Q: What does r2SCAN give for an In atom (bonded to 5 O; 3.60 Å from the defect) at an O vacancy (charge 0; the missing O was bonded to 1 In and 2 Ga; nearest metals Ga at 2.0 Å, In at 2.1 Å, Ga at 2.3 Å, In at 2.4 Å and In at 3.2 Å) in amorphous indium gallium oxide with an atomic In:Ga ratio of 2:1 (remark: not checked against measurements; a learned potential made the glass; with the core hole its sign may differ)?
A: The In 1s binding energy shift in the initial-state approximation, relative to the In mean in the pristine film is -0.13 eV and the defect-induced initial-state shift in the In 1s binding energy of the same atom is 0.02 eV.

Task: estimate the r2SCAN result for an In atom (with a share of the trapped electrons; neighbours O at 2.13, 2.14, 2.25 and 2.31 Å; nearest metal In at 3.00 Å; 4.82 Å from the defect) at an O vacancy holding one H (charge -1; as H on metal; the missing O was bonded to 2 In and 2 Zn; nearest metals Zn at 1.9 Å, Zn at 2.0 Å, In at 2.2 Å, In at 2.4 Å and Zn at 3.3 Å) in amorphous indium zinc oxide with an atomic In:Zn ratio of 1:2 (remark: not checked against measurements; a learned potential made the glass; it may ionize in a larger cell; metals trap two of the electrons, and in HSE06 such forms are almost never as stable as charge +1; without the cell's charged background, about 0.2 eV higher per unit of positive charge; with the core hole its sign may differ).
Answer: In 1s binding energy shift in the initial-state approximation, relative to the In mean in the pristine film 0.22 eV and defect-induced initial-state shift in the In 1s binding energy of the same atom 0.06 eV